Al3Ti (I4/mmm), randomly placed Ti atoms on Al sites, D022 structure, 3.1 per 100 lattice sites, or 4% of the Al sites, begun with parallel moments by GGA-PBEsol (remark: relaxed without spin) -> density of states at the Fermi level 0.50 states/(eV atom)